Calculated properties

We ran DD-PBE0 + transition-state theory with r²SCAN prefactors on H interstitial in amorphous In-W-O (In:W = 5:1) (N = 165 atoms, sample 6) (remark: a learned potential made the glass; the activation energy is too high, to judge by measurements on In-Ga-Zn oxides) and found that its log10 of the defect's diffusivity in cm²/s (at 200 °C, Fermi level at the conduction band minimum, with trapping at charge -1) is -15.8 and its log10 of the defect's diffusivity in cm²/s (at 400 °C, Fermi level at the conduction band minimum, with trapping at charge -1) is -11.1. When H interstitial in amorphous In-Zn-O (In:Zn = 1:3) (N = 153 atoms, sample 4) is calculated with DD-PBE0 + transition-state theory with r²SCAN prefactors (remark: a learned potential made the glass; the activation energy is too high, to judge by measurements), the log10 of the defect's diffusivity in cm²/s (charge +1, at 100 °C) is -14.4. We ran DD-PBE0 + transition-state theory with r²SCAN prefactors on interstitial H in amorphous In-W-Zn oxide (In:W:Zn = 3:1:2) (155-atom sample no. 5) (remark: a learned potential made the glass; the activation energy is too high, to judge by measurements on In-Ga-Zn oxides) and found that its log10 of the defect's diffusivity in cm²/s (charge +1, at 100 °C) is -17.6, its log10 of the defect's diffusivity in cm²/s (charge +1, at 200 °C) is -14.3, its log10 of the defect's diffusivity in cm²/s (charge +1, at 300 °C) is -12.2 and its log10 of the defect's diffusivity in cm²/s (charge +1, at 400 °C) is -10.7. When H interstitial in low-density amorphous InGaZnO4 (4.75 g/cm³) (N = 168 atoms, sample 6) is calculated with HSE06 (relaxed in HSE06) + transition-state theory with r²SCAN prefactors (remark: a learned potential made the glass; the activation energy is too high, to judge by measurements), the log10 of the defect's diffusivity in cm²/s (at 100 °C, Fermi level at the conduction band minimum, with trapping at charge -1) is -20.2, the log10 of the defect's diffusivity in cm²/s (at 200 °C, Fermi level at the conduction band minimum, with trapping at charge -1) is -16.3 and the log10 of the defect's diffusivity in cm²/s (at 300 °C, Fermi level at the conduction band minimum, with trapping at charge -1) is -13.8. We ran HSE06 (relaxed in HSE06) + transition-state theory with r²SCAN prefactors on interstitial H in amorphous In-Ga-Zn oxide (In:Ga:Zn = 2:2:1) (168-atom sample no. 8) (remark: a learned potential made the glass; the activation energy is too high, to judge by measurements) and found that its log10 of the defect's diffusivity in cm²/s (charge +1, at 100 °C) is -15.2, its log10 of the defect's diffusivity in cm²/s (charge +1, at 200 °C) is -12.4, its log10 of the defect's diffusivity in cm²/s (charge +1, at 300 °C) is -10.5 and its log10 of the defect's diffusivity in cm²/s (charge +1, at 400 °C) is -9.2. When interstitial H in amorphous In-Sn-Zn-O with an In:Sn:Zn atomic ratio of 4:1:1 (N = 150 atoms, sample 3) is calculated with HSE06 (relaxed in HSE06) + transition-state theory with r²SCAN prefactors (remark: a learned potential made the glass; the activation energy is too high, to judge by measurements on In-Ga-Zn oxides; the highest saddle's energy is only estimated), the log10 of the defect's diffusivity in cm²/s (charge +1, at 100 °C) is -17.6, the log10 of the defect's diffusivity in cm²/s (charge +1, at 200 °C) is -14.0, the log10 of the defect's diffusivity in cm²/s (charge +1, at 300 °C) is -11.7 and the log10 of the defect's diffusivity in cm²/s (charge +1, at 400 °C) is -10.1. When H interstitial in amorphous In-Hf-O (In:Hf = 5:1) (mean value over samples) is calculated with r²SCAN + transition-state theory (remark: a learned potential made the glass; the activation energy is too high, to judge by measurements on In-Ga-Zn oxides), the log10 of the defect's diffusivity in cm²/s (charge +1, at 100 °C) is -17.3, the log10 of the defect's diffusivity in cm²/s (charge +1, at 200 °C) is -14.0, the log10 of the defect's diffusivity in cm²/s (charge +1, at 300 °C) is -11.8 and the log10 of the defect's diffusivity in cm²/s (charge +1, at 400 °C) is -10.2. When interstitial H in amorphous In-Ga-Zn-O with an In:Ga:Zn atomic ratio of 1:4:1 (mean value over samples) is calculated with r²SCAN + transition-state theory (remark: a learned potential made the glass; the activation energy is too high, to judge by measurements), the log10 of the defect's diffusivity in cm²/s (charge +1, at 100 °C) is -19.3 and the log10 of the defect's diffusivity in cm²/s (charge +1, at 200 °C) is -15.5. When V_O in a-In-Zn-O (In:Zn = 1:2) (mean value over samples) is calculated with HSE06 + transition-state theory with r²SCAN prefactors (remark: a learned potential made the glass; not checked against measurements), the log10 of the defect's diffusivity in cm²/s (charge +2, at 100 °C) is -17.9 and the log10 of the defect's diffusivity in cm²/s (charge +2, at 200 °C) is -14.4. When V_O in a-In-Ga-O (In:Ga = 3:1) (N = 180 atoms, sample 5) is calculated with HSE06 (relaxed in HSE06) + transition-state theory with r²SCAN prefactors (remark: a learned potential made the glass; not checked against measurements; corrected for the glass's own relaxation), the log10 of the defect's diffusivity in cm²/s (charge +2, at 100 °C) is -21.4. When H interstitial in amorphous In-Si-O (In:Si = 14:1) (N = 152 atoms, sample 3) is calculated with HSE06 (relaxed in HSE06) + transition-state theory with r²SCAN prefactors (remark: a learned potential made the glass; the activation energy is too high, to judge by measurements on In-Ga-Zn oxides), the log10 of the defect's diffusivity in cm²/s (charge +1, at 100 °C) is -18.2, the log10 of the defect's diffusivity in cm²/s (charge +1, at 200 °C) is -14.6, the log10 of the defect's diffusivity in cm²/s (charge +1, at 300 °C) is -12.3 and the log10 of the defect's diffusivity in cm²/s (charge +1, at 400 °C) is -10.7. We ran HISS + transition-state theory with r²SCAN prefactors on H interstitial in amorphous Ga-Zn-O (Ga:Zn = 1:1) (N = 162 atoms, sample 7) (remark: a learned potential made the glass; the activation energy is too high, to judge by measurements) and found that its log10 of the defect's diffusivity in cm²/s (at 100 °C, Fermi level at the conduction band minimum, with trapping at charge -1) is -23.0, its log10 of the defect's diffusivity in cm²/s (at 200 °C, Fermi level at the conduction band minimum, with trapping at charge -1) is -18.4, its log10 of the defect's diffusivity in cm²/s (at 300 °C, Fermi level at the conduction band minimum, with trapping at charge -1) is -15.4 and its log10 of the defect's diffusivity in cm²/s (at 400 °C, Fermi level at the conduction band minimum, with trapping at charge -1) is -13.3. We ran HSE06 (relaxed in HSE06) + transition-state theory with r²SCAN prefactors on interstitial H in amorphous In-Ga-Zn oxide (In:Ga:Zn = 3:1:1) (168-atom sample no. 2) (remark: a learned potential made the glass; the activation energy is too high, to judge by measurements) and found that its log10 of the defect's diffusivity in cm²/s (charge +1, at 100 °C) is -17.7, its log10 of the defect's diffusivity in cm²/s (charge +1, at 200 °C) is -14.1 and its log10 of the defect's diffusivity in cm²/s (charge +1, at 300 °C) is -11.8. We ran DD-PBE0 + transition-state theory with r²SCAN prefactors on interstitial H in amorphous In-Ga-Sn-O with an In:Ga:Sn atomic ratio of 4:1:1 (N = 155 atoms, sample 6) (remark: a learned potential made the glass; the activation energy is too high, to judge by measurements on In-Ga-Zn oxides) and found that its log10 of the defect's diffusivity in cm²/s (charge +1, at 100 °C) is -21.6, its log10 of the defect's diffusivity in cm²/s (charge +1, at 200 °C) is -17.2, its log10 of the defect's diffusivity in cm²/s (charge +1, at 300 °C) is -14.3 and its log10 of the defect's diffusivity in cm²/s (charge +1, at 400 °C) is -12.3. We ran HSE06 + transition-state theory with r²SCAN prefactors on H interstitial in amorphous In-Si-O (In:Si = 5:1) (N = 155 atoms, sample 1) (remark: a learned potential made the glass; the activation energy is too high, to judge by measurements on In-Ga-Zn oxides) and found that its log10 of the defect's diffusivity in cm²/s (charge +1, at 100 °C) is -16.7, its log10 of the defect's diffusivity in cm²/s (charge +1, at 200 °C) is -13.6, its log10 of the defect's diffusivity in cm²/s (charge +1, at 300 °C) is -11.6 and its log10 of the defect's diffusivity in cm²/s (charge +1, at 400 °C) is -10.2. We ran r²SCAN + transition-state theory on H interstitial in amorphous In-Ge-O (In:Ge = 5:1) (mean value over samples) (remark: a learned potential made the glass; the activation energy is too high, to judge by measurements on In-Ga-Zn oxides) and found that its log10 of the defect's diffusivity in cm²/s (at 100 °C, Fermi level at the conduction band minimum, with trapping at charge -1) is -16.9, its log10 of the defect's diffusivity in cm²/s (at 200 °C, Fermi level at the conduction band minimum, with trapping at charge -1) is -13.8, its log10 of the defect's diffusivity in cm²/s (at 300 °C, Fermi level at the conduction band minimum, with trapping at charge -1) is -11.7 and its log10 of the defect's diffusivity in cm²/s (at 400 °C, Fermi level at the conduction band minimum, with trapping at charge -1) is -10.3.